First-principles data

Compound & Symmetry & Case & Theory & Remark & Energy relative to the P3m1 order with 7% unlike pairs [meV/atom] \\
\hline
W2SeTe3 & P-6m2 & P3m1 order with 0% unlike pairs & PET-OMat-S (machine-learned potential) & doubtful: it includes the strain energy of another functional's geometry & 0.978 \\